DFT results

the gas-phase dissociative ionization e⁻ + Sn(NEtMe)2 → Sn(NEtMe)⁺ + NEtMe + 2 e⁻ was studied in B2GP-PLYP-D3(BJ)//ωB97X-D3(BJ) (remark: not checked against measurements), where its thermochemical threshold energy at 0 K equals 8.65 eV.

the gas-phase ion-pair formation e⁻ + MoMe(CO) → MoMe⁻ + CO⁺ + e⁻ was studied in PBE0-D3(BJ)//ωB97X-D3(BJ) (remark: not checked against measurements), where its thermochemical threshold energy at 0 K equals 14.69 eV.

Within ωB97M-V//ωB97X-D3(BJ), the gas-phase dissociative ionization e⁻ + CF3OH → CF3O⁺ (much stretched) + H + 2 e⁻ (parent molecule: trifluoromethanol) (remark: DFT may falsely share the charge between the ion's pieces) is found to have a thermochemical threshold energy at 0 K of 17.78 eV.

Within ωB97M-V//ωB97X-D3(BJ), the gas-phase ion-pair formation e⁻ + Te(tBu)F → TeF⁻ + tBu⁺ + e⁻ (remark: not checked against measurements) is found to have a thermochemical threshold energy at 0 K of 6.59 eV.

Within ωB97M-V//ωB97X-D3(BJ), the gas-phase dissociative electron attachment e⁻ + C2F5CN → CF3CFCN + F⁻ (parent molecule: pentafluoropropionitrile) (remark: not checked against measurements) is found to have a thermochemical threshold energy at 0 K of 1.20 eV.

Within B2GP-PLYP-D3(BJ)//ωB97X-D3(BJ), the gas-phase dissociative ionization e⁻ + AlMe2(OMe) → AlMe2⁺ + OCH3 + 2 e⁻ (remark: not checked against measurements) is found to have a thermochemical threshold energy at 0 K of 11.11 eV.

Within ωB97M-V//ωB97X-D3(BJ), the gas-phase dissociative ionization e⁻ + B(CH2tBu)Cl2 → BCl2 + CH2tBu⁺ (rearranged) + 2 e⁻ (remark: not checked against measurements) is found to have a thermochemical threshold energy at 0 K of 10.85 eV.

Within B2GP-PLYP-D3(BJ)//ωB97X-D3(BJ), dissociative electron attachment to gas-phase BiBr3 yielding Br⁻ and BiBr2 (remark: not checked against measurements) is found to have a thermochemical threshold energy at 0 K of -0.68 eV.

Within r2SCAN-D4//ωB97X-D3(BJ), dissociative ionization of gaseous TeO2Cl into TeO2 + Cl⁺ + 2 e⁻ by electron impact (remark: not checked against measurements) is found to have a thermochemical threshold energy at 0 K of 14.43 eV.

Within ωB97M-V//ωB97X-D3(BJ), TaCl4(PH3)⁻ formation by electron attachment to gas-phase TaCl5(PH3) with loss of a neutral chlorine atom (remark: not checked against measurements) is found to have a thermochemical threshold energy at 0 K of 1.52 eV.

Within r2SCAN-D4//ωB97X-D3(BJ), the gas-phase dissociative ionization e⁻ + HfF3(OH) → HfF2(OH) + F⁺ + 2 e⁻ (remark: not checked against measurements) is found to have a thermochemical threshold energy at 0 K of 24.43 eV.

Within r2SCAN-D4//ωB97X-D3(BJ), the gas-phase dissociative ionization e⁻ + SiMe3(NiPr2) → SiMe2(NiPr2)⁺ + CH3 + 2 e⁻ (remark: not checked against measurements) is found to have a thermochemical threshold energy at 0 K of 8.80 eV.

Within B2GP-PLYP-D3(BJ)//ωB97X-D3(BJ), the gas-phase ion-pair formation e⁻ + GeMe2(NMe2) → GeMe(NMe2)⁺ + CH3⁻ + e⁻ (remark: not checked against measurements) is found to have a thermochemical threshold energy at 0 K of 9.24 eV.

Within PBE0-D3(BJ)//ωB97X-D3(BJ), the gas-phase dissociative ionization e⁻ + Te(SiMe3)F → TeF + SiMe3⁺ + 2 e⁻ (remark: not checked against measurements) is found to have a thermochemical threshold energy at 0 K of 9.05 eV.

the gas-phase dissociative ionization e⁻ + PH2Ph → PHPh + H⁺ + 2 e⁻ was studied in B2GP-PLYP-D3(BJ)//ωB97X-D3(BJ) (remark: not checked against measurements), where its thermochemical threshold energy at 0 K equals 16.81 eV.

the gas-phase dissociative electron attachment e⁻ + SiH(NMe2) → SiH + NMe2⁻ was studied in B2GP-PLYP-D3(BJ)//ωB97X-D3(BJ) (remark: not checked against measurements), where its thermochemical threshold energy at 0 K equals 3.61 eV.